Simulation summary

Within r²SCAN, PtIn4 in P4/mmm is found to have a N(EF) with SOC of 0.43 per eV per atom.

Ba2Au3Ge in Pmm2 was studied in r²SCAN, where its N(EF) with SOC equals 0.50 per eV per atom.

Within r²SCAN, Sc8Fe2Pt in C2/m is found to have a N(EF) with SOC of 0.79 per eV per atom and a cohesive energy per atom with spin-orbit coupling (SOC) of 4.38 eV atom⁻¹.

Within r²SCAN, Mg3Pd4Pt3P2 in Cmmm is found to have a N(EF) with SOC of 0.30 per eV per atom.

Within r²SCAN, La6Au2N in P21/c is found to have a N(EF) with SOC of 0.87 per eV per atom.

Within r²SCAN+rVV10, Y5Sb4Te in Immm is found to have a N(EF) with SOC of 0.21 per eV per atom.

Ag6InSb in Pmm2 was studied in r²SCAN, where its N(EF) with SOC equals 0.27 per eV per atom.

Pd12Cu6Au in R-3 was studied in r²SCAN, where its N(EF) with SOC equals 1.05 per eV per atom.

Ta2Ru5SiB2 in P4/mbm was studied in r²SCAN, where its N(EF) with SOC equals 0.28 per eV per atom and its cohesive energy per atom with spin-orbit coupling (SOC) equals 6.94 eV atom⁻¹.

Within r²SCAN, Nb4AuSiC2 in P-6m2 is found to have a N(EF) with SOC of 0.46 per eV per atom.

Within r²SCAN, Dy3Ir4Ge13 in Pm-3n is found to have a N(EF) with SOC of 0.33 per eV per atom.

Hf2Au in I4/mmm was studied in r²SCAN, where its N(EF) with SOC equals 0.28 per eV per atom.